Computed values

Calculations on H<sub>4</sub>I<sub>3</sub>NNa<sub>2</sub> (Imm2) with DFT-r2SCAN yield an electronic permittivity of 3.00, a lowest optical vibration at Γ of 26 cm⁻¹, a highest vibration at Γ, with the longitudinal shift of 3447 cm⁻¹ and a frequency of Na in step with its own copies of 93 cm⁻¹. Calculations on Ca<sub>2</sub>MgN<sub>2</sub> (Cmc2<sub>1</sub>) with DFT-r2SCAN yield a formation energy of -0.91 eV/atom. Calculations on Cu<sub>2</sub>S<sub>3</sub>Si (Imm2) with a calculation of effective masses (r²SCAN on HSE06's structure, without spin-orbit coupling) yield a mean hole mass of 1.09 mₑ, a density-of-states mass of the electrons of 1.19 mₑ, an electron mass in the lightest direction of 0.19 mₑ, an electron mass in the heaviest direction of 4.27 mₑ, an electrons' distance to the next band at their edge of 2.07 eV and a density-of-states mass of the holes of 2.15 mₑ. Calculations on HOTl (Pnma) with vdW-DF-cx yield a computed least direct gap of 1.80 eV. With DFT-HSE06, we obtain for AgF<sub>4</sub>Li (C2/m) a computed least direct gap of 3.21 eV. Calculations on beta-MoB2 (R-3m) with time-dependent LDA yield a main peak of electron energy loss by TDDFT of 25.7 eV. Calculations on O<sub>10</sub>Si<sub>4</sub>Th (P4/ncc) with DFT-r2SCAN yield a static dielectric constant of 7.2. Calculations on C<sub>2</sub>CdO<sub>6</sub>Zn (P-1) with DFT-r2SCAN yield a volume of 10.4 Å³/atom. With G0W0 from r²SCAN, we obtain for Br<sub>2</sub>CdF<sub>4</sub>Hg<sub>2</sub> (P-3m1) a least direct gap by G0W0 from r2SCAN of 2.86 eV and an excess of the least direct gap over the band gap by G0W0 from r2SCAN of 0.00 eV. With DFT-r2SCAN, we obtain for AlLi<sub>2</sub>Si<sub>2</sub> (I4<sub>1</sub>/amd) a density of 2.01 g/cm³, an energy above competing phases of 250 meV/atom, a cohesive energy of 3.20 eV/atom and a states at Fermi level of 0.38 per eV per atom. With DFT-r2SCAN, we obtain for LiNaSb<sub>2</sub>Zn<sub>2</sub> (I-42d) a density of 5.14 g/cm³, an energy above competing phases of 35 meV/atom and a cohesive energy of 2.18 eV/atom. Calculations on HfSeTe<sub>2</sub> (P2<sub>1</sub>/m) with r²SCAN+rVV10 yield a net magnetic moment of 0.00 μB/atom. Calculations on fcc H<sub>2</sub>Sc with PBEsol with the coupling to phonons yield a Sommerfeld coefficient γ of 2.05 mJ/(mol K²). With DFT-r2SCAN, we obtain for H<sub>2</sub>LiPd<sub>2</sub> (I4/mmm) a density of 7.57 g/cm³, an energy above competing phases of 38 meV/atom and a states at Fermi level of 0.17 per eV per atom. Calculations on BeCl<sub>4</sub>Li<sub>2</sub> (I-42m) with DFT-r2SCAN yield a computed band gap of 6.93 eV. Calculations on BaCd<sub>2</sub>Pd<sub>2</sub> (P4/nmm) with DFT-r2SCAN yield a net magnetic moment of 0.00 μB/atom.